DFT results

gas-phase dissociation CrO2Me2⁺ (rearranged) → CrO2Me⁺ (rearranged) + CH3 | ωB97M-V//ωB97X-D3(BJ) (remark: not checked against measurements; unsure, as CCSD(T) disagrees; the double hybrid and the other functionals disagree) | dissociation energy at 0 K: 1.80 eV